DFT results

crystal & symmetry & system & method & remark & average electron effective mass [m0] \\
\hline
NbMoReS$_6$ & Cm & freestanding sheet, 3 ML & PBE+D3(BJ) & - & 0.82 \\
Ga$_3$Al$_5$Sb$_2$As$_6$ & Cm & - & PBE & - & 0.05 \\
ScInO$_3$ & R3c & - & PBE & - & 0.39 \\
Hf$_2$SSe$_3$ & Pm & freestanding sheet, 1L nanosheet & rev-vdW-DF2 & - & 0.33 \\
Ga3Al3Sb3BiAs2 & Cm & - & PBE & doubtful: the gap is so narrow that the bands may be inverted & 0.02 \\
KRbMn$_2$F$_6$ & Fm-3m & - & PBE & not the ground state & 0.49 \\
Mg2GeSiN4 & Pc & - & PBE & - & 0.30 \\
In4Se3S & C2/m & sheet, 1 layer & r2SCAN+D3(BJ) & - & 0.21 \\
InGa$_2$Al$_2$PAs$_4$ & Cm & - & PBEsol+D3(BJ) & - & 0.05 \\
Cs$_2$PdCl$_6$ & Fm-3m & - & LDA & - & 0.63 \\
Sb$_2$STe$_2$ & P2$_1$/m & - & PBE & - & 0.17 \\
MgCdZn$_2$S$_4$ & P3m1 & - & PBEsol & - & 0.18 \\
In$_2$Ga$_2$SSe$_3$ & Cm & - & r2SCAN & - & 0.14 \\
KRb5F6 & #12 & - & PBE & - & 0.48 \\
TaNbAs$_2$O$_{10}$ & P4mm & - & r2SCAN & - & 0.49 \\
Mg$_2$Zn$_3$CdO$_6$ & Cm & - & PBE+D3 & - & 0.21 \\